First-principles data

- C₁₄H₈Hg₂I₄S₆ in P1̄, +2.25% biaxial strain in the (001) plane: HSE06+D3 calculated band gap 2.72 eV
- MoTaS2Se2 in P-6m2, -1.6% biaxial strain in the (0001) plane: r2SCAN+rVV10 calculated band gap 0.00 eV
- TiVO₄ in Pmc2₁, +1.5% biaxial strain in the (001) plane: BLYP density of states within about 0.4 eV of the Fermi energy 0.210 states/eV per atom, DOS spin polarization near EF 77.53 %, largest single-site spin moment (m_max) 0.987 μB
- NaCdF₃ in R3c: DFT-LDA V/N 13.2 Å³ per atom
- C6H18B3Cl6N3Pb3 in R3c: SevenNet-0+D3(BJ) (machine-learned potential) polycrystalline shear modulus in the Voigt-Reuss-Hill approximation 5.51 GPa, polycrystalline Young's modulus (Hill) 14.60 GPa, C11 27.62 GPa, C12 12.10 GPa, C13 7.90 GPa, C33 18.33 GPa
- V₂C (divanadium carbide) in I4/mcm: WC density of states within about 0.2 eV of the Fermi energy 0.476 states/eV per atom
- La₂MnCuSi₄ in Amm2: PET-OMat-S (machine-learned potential) V/N 19.0 Å³ per atom
- Mn3Ge in I4/mmm: optB88-vdW density of states within about 0.2 eV of the Fermi energy 0.629 states/eV per atom, average electron speed at the Fermi level 2.726 10⁵ m/s, DOS spin polarization near EF -55.27 %, largest single-site spin moment (m_max) 2.684 μB; vs experiment: ordered moment 1.9 μB (D0_22, for Mn, 298 K, composition Mn3.4Ge, site II)
- NiZn7 in Fm-3m, -2.4% biaxial strain in the (111) plane: r2SCAN meta-GGA lattice constant a 7.446 Å, calculated density 8.317 g cm⁻³, mean nearest-neighbor separation 2.593 Å, shortest Ni nearest-neighbour distance 2.593 Å, longest center-to-vertex distance in the Ni coordination polyhedron 2.672 Å, perpendicular strain ε⊥ along the (111) normal 2.012 %
- AuGe₄ in Ccce, -1.2% biaxial strain in the (010) plane: PET-MAD-S 1.6 (machine-learned potential) V/N 18.9 Å³ per atom
- Sc₅Ni in C2/m, at 4 GPa: r2SCAN meta-GGA V/N 20.6 Å³ per atom
- ordered CdSe₀.₅Te₀.₅ in P4̄m2: r2SCAN meta-GGA calculated band gap 0.91 eV